DFT results

PBEsol+DMFT gives tetragonal Ti2Al (I4/mcm) a calculated energy gap of 0.00 eV. When unstrained Ga2O3 (C2/m) is measured, the band gap is 4.8 eV (approximate). HSE06 gives orthorhombic Ga2O3 (Pbcn) ((010) plane strained biaxially by -0.5%) a calculated energy gap of 4.37 eV.